| compound | case | method | remark | result |
|---|---|---|---|---|
| gas-phase reaction CH3NHCH2CH2N(CH3)CH3 → CH3NHCHCH2 + HN(CH3)2 | - | rev-vdW-DF2//PBE0-D3(BJ) | not checked against measurements | reaction enthalpy at 298 K 39.1 kJ/mol |
| 4H-CSi | pair made of an interstitial oxygen atom and an interstitial oxygen atom, 4H polytype, charge -1, spin 1/2, about C1 symmetry, nucleus: Si with 2 O at 1.63 to 1.75 Å and 3 C at 1.87 to 1.95 Å, 1.95 Å from the atom with the most spin | HSE06 | this charge is never the stable one | net spin on the atom (in its Voronoi cell) 0.015 electrons; net s spin on the atom (in its PAW sphere) -0.002 electrons; net p spin on the atom (in its PAW sphere) 0.007 electrons; net d spin on the atom (in its PAW sphere) 0.008 electrons |